DFT results

180° domain wall on the (314̄0) plane in wurtzite BN, an IDB* with a kink every 3½ cells, whose step moves those kinks by r²SCAN+rVV10 -> average boron bond length within a domain 1.563 Å, mean bond length of B at the wall 1.556 Å, mean B bond length at the transition state for domain-wall motion 1.554 Å